First-principles data

## Al$_{2}$Ga$_{2}$NP$_{3}$ (Cm, no. 8), under biaxial strain of +2% in the (100) plane, other dimensions fixed
DFT-LDA results
hole mass (harmonic mean over directions): 0.230 m_e

## tritin tetraoxide (Sn$_{3}$O$_{4}$) (P2$_{1}$/c, no. 14), (100) plane strained biaxially by -1.5%
r²SCAN+rVV10 results
volume: 15.8 Å³/atom

## ordered CaS$_{0.25}$Se$_{0.75}$ (R$\bar{3}$m, no. 166)
r2SCAN meta-GGA results
formation energy: -2.35 eV/atom

## double perovskite strontium aluminum niobate
r²SCAN+rVV10 results
remark: doubtful
hole mass (harmonic mean over directions): 1.154 m_e